{"formula": "Co4Fe3Pd9V2", "sg": "P4/mmm", "xc": "DFT-r2SCAN", "shear modulus [GPa]": 75, "Young's modulus [GPa]": 199}
{"formula": "CuSbSr(10-12) surface", "sg": "P6_3/mmc", "xc": "r²SCAN+rVV10", "surface energy [J/m²]": 0.89}
{"formula": "Ba5Ru2O9(O2)", "sg": "C2/c", "xc": "r²SCAN+rVV10", "bulk modulus [GPa]": 97}
{"formula": "PPt8Te7", "sg": "R3m", "xc": "DFT-r2SCAN", "bulk modulus [GPa]": 49}
{"formula": "CaLu3CuAu3Si4", "sg": "P63/mmc", "xc": "DFT-r2SCAN", "shear modulus [GPa]": 51, "Young's modulus [GPa]": 132}
{"formula": "CuLa2Ni3ScTh", "sg": "Pmm2", "xc": "DFT-r2SCAN", "energy of formation [eV per atom]": -0.30}
{"formula": "IrOs", "sg": "P-3m1", "xc": "DFT-r2SCAN", "bulk modulus [GPa]": 398}
{"formula": "HfMgO12Si3Sr3", "sg": "Ia-3", "xc": "DFT-r2SCAN", "bulk modulus [GPa]": 138}